Simulation summary

| Formula | Space group | Functional | Density of states within about 0.2 eV of the Fermi level [states/eV per atom] | Mean Fermi velocity [10⁵ m/s] |
|---|---|---|---|---|
| WP | P6$_{3}$mc, #186 | GGA-PBE | 0.660 | 4.384 |